L12 Ni$_{3}$Pt(211) slab (space group #221)
functional: r2SCAN
surface energy: 2.2 J/m²

Sr$_{4}$Ta$_{2}$O$_{9}$ (space group #165)
functional: r²SCAN+rVV10
magnetic moment: 0.0 μB per atom

Sb$_{7}$(PF$_{6}$)F$_{34}$(1$\bar{1}$0) slab (space group #2)
functional: r²SCAN+rVV10
surface energy: 0.1 J/m²

delafossite LaCuO$_{2}$(01$\bar{1}$2) slab (space group #166)
functional: r²SCAN+rVV10
ionization energy: 4.1 eV

KPd$_{4}$Se$_{2}$ (space group #65)
functional: r2SCAN
volume: 21 Å³ per atom

MgRh6SiP3 (space group P-6m2)
functional: r²SCAN+rVV10
magnetic moment: 0.0 μB per atom

BaAl4Sb2O12 (space group I4/m), (110) surface
functional: r2SCAN
ionization energy: 6.0 eV

Hf5Ga2C3 (space group R-3m)
functional: r2SCAN
calculated band gap: 0.0 eV

InSeS (space group P21/c), interstitial Pd
functional: the study of a defect in DD-RSH-CAM (with r²SCAN+rVV10's lattice and size correction)
defect's donor level by DD-RSH-CAM, below the conduction-band bottom: 1.33 eV

L12 Cu$_{3}$Al
functional: r²SCAN with the RPA's correction
mean energy of a set of vacancies with the RPA's correction: 0.99 eV

Nb$_{3}$N$_{2}$ (space group #167)
functional: r²SCAN+rVV10
density: 8.24 g/cm³
energy above competing phases: 32 meV/atom
cohesive energy: 7.18 eV/atom
states at Fermi level: 0.50 per eV per atom

HfCuGeAs(102) slab (space group #129)
functional: r2SCAN
work function: 4.2 eV

MoCuGe$_{24}$Si$_{32}$P$_{6}$ (space group #1)
functional: r2SCAN
bulk modulus: 83 GPa

Dy$_{3}$Ni$_{3}$Ga$_{8}$(011) slab (space group #71), no spin
functional: r2SCAN
surface energy: 1.4 J/m²

DyCd$_{8}$ (space group #139)
functional: r2SCAN
formation energy: -0.1 eV per atom

BaCuZn$_{2}$(021) slab (space group #63)
functional: r2SCAN
surface energy: 0.8 J/m²

MoCoPt$_{2}$ (space group #123)
functional: r2SCAN
bulk modulus: 255 GPa

dimorphite (As$_{4}$S$_{3}$) (space group #62)
functional: r²SCAN+rVV10
magnetic moment: 0.0 μB per atom

KGd(CO$_{3}$)$_{2}$ (space group #156)
functional: HSE06
calculated band gap: 5.5 eV

CaAl$_{4}$S$_{7}$ (space group #31)
functional: the study of doping limits (r²SCAN, against HSE06's band edges)
n-type doping limit below the conduction-band bottom: 1.19 eV

LaNi$_{5}$P$_{3}$ (space group #63)
functional: r2SCAN
density: 7.25 g/cm³
energy above competing phases: -66 meV/atom
cohesive energy: 5.00 eV/atom
states at Fermi level: 0.64 per eV per atom

Lu$_{12}$Ta$_{3}$WO$_{28}$ (space group #1)
functional: r2SCAN
formation energy: -3.6 eV per atom

Ni$_{2}$Ge$_{3}$O$_{8}$ (space group #12)
functional: HSE06 (on a learned potential's structures, which DFT didn't relax again where its forces were small, with any size correction from that potential's own relaxations, and in HSE06's lattice)
migration barrier for interstitial Cu along the easiest path, by HSE06: 0.309 eV

HfNbSi (space group #139)
functional: r2SCAN
volume: 18 Å³ per atom